Calculated properties

a-InGaZnO4 cooled at a rate of 270 × 10¹² K/s, O atom (bonded to 2 In and 1 Ga; 3.66 Å from the defect) at an O vacancy (charge 0; the missing O was bonded to 2 In and 1 Ga; nearest metals In at 1.7 Å, In at 1.8 Å, Ga at 2.4 Å, Ga at 3.5 Å and In at 3.7 Å)
functional: HSE06 on r2SCAN geometries
remark: such values missed their lab check; a learned potential made the glass; includes a lasting rearrangement of the glass
¹⁷O QCC (C_Q): 5.41 MHz